## TiMg3BaN4 [No. 8], niobium substitutional on titanium (Nb_Ti)
r2SCAN with HSE06 band edges results
remark: further charges may be stable
(+1/0) level relative to the valence band maximum: 2.79 eV
(+1/0) level's depth below the conduction band minimum: 0.53 eV

## PdCoMgO4 [No. 74]
r2SCAN+U results
Mg root mean square displacement (1D RMSD) at 0 K: 0.050 angstrom
Co root mean square displacement (1D RMSD) at 0 K: 0.040 angstrom
Pd root mean square displacement (1D RMSD) at 0 K: 0.029 angstrom
O root mean square displacement (1D RMSD) at 0 K: 0.053 angstrom

## AuRuLa4 [No. 15], ruthenium-99 Mössbauer spectra
DFT-r2SCAN results
ruthenium isomer shift referenced to metallic ruthenium: 0.12 mm/s
quadrupole coupling eQV_zz at the Ru site: 0.87 mm/s
EFG tensor eigenvalue Vzz for Ru: 11.3 ×10²¹ V/m²
EFG asymmetry parameter η at the Ru site: 0.50

## AlMg14CuO16 [No. 47]
r2SCAN+SOC results
remark: The undoped crystal's own electrons and holes change the coefficient by 10 μV/K or more up to 10¹⁸ per cm³ at 900 K, and the second set's often at heavier doping and lower temperature too. Those values hang on the gap, and on giving electrons and holes the same relaxation time. r2SCAN usually makes a gap too narrow. HSE06 gives these bands a gap of 2.64 eV
intrinsic Seebeck coefficient along the a axis at 600 K: -566 μV/K
b-axis Seebeck coefficient αb (undoped, T = 600 K): -1062 μV/K
Seebeck tensor component Scc at 600 K without doping: -1066 μV/K